Computed values

Q: What does G0W0 from r²SCAN give for tetragonal ordered Cs0.5Li0.5N3 in I-42d (gap: G0W0)?
A: The calculated minimum direct G0W0 band gap without excitonic effects is 8.27 eV.

Q: What does r²SCAN give for tetragonal BeCa2N2 in I4/mmm?
A: The DOS effective mass of electrons mde is 0.36 mₑ, the electron effective mass in the lightest direction is 0.28 mₑ, the effective electron mass mn* in the direction of largest mass is 0.43 mₑ, the energy separation to the next conduction band at the CBM is 1.58 eV, the valence-band DOS effective mass is 2.92 mₑ and the lowest hole effective mass in any crystal direction is 0.76 mₑ.

Task: estimate the r²SCAN result for hexagonal Ni2SbTe2 in P63/mmc.
Answer: calculated electronic band gap 0.00 eV

Q: What does HSE06 with spin-orbit coupling give for orthorhombic AlNa3As2 in Ibam?
A: The calculated electronic band gap is 1.72 eV.